{"formula": "low-density a-InGaZnO₄ model with ρ = 4.75 g·cm⁻³", "case": "Ga atom (bonded to 4 O at 1.82 to 1.86 Å), defect-free, quenched sample 8", "xc": "LAK on r2SCAN geometries", "remark": "such values missed their lab check; a learned potential made the glass", "quadrupole coupling C_Q of ⁷¹Ga [MHz]": -8.6}
{"formula": "Ga₂O₃ with an amorphous structure", "case": "Ga atom (bonded to 4 O; 2.99 Å from the defect) at an O vacancy (charge +2; the missing O was bonded to 3 Ga; nearest metals Ga at 2.6 Å, Ga at 2.8 Å, Ga at 2.8 Å, Ga at 3.0 Å and Ga at 3.2 Å)", "xc": "LAK on r2SCAN geometries", "remark": "such values missed their lab check; a learned potential made the glass", "quadrupole coupling C_Q of ⁷¹Ga [MHz]": -27.8}